Simulation summary

Pt (Fm-3m), step along [011] on the (100) surface, unreconstructed, one layer high, from the vicinal (11 -1 1) surface with terraces 15.2 Å wide; r2SCAN+rVV10 on rescaled PBEsol geometries (remark: rough, as it depends on the slab's thickness; such dipoles came out smaller than the few measured ones); step-edge dipole p$_{step}$ per unit cell along the step (positive if the work function drops) 0.066 D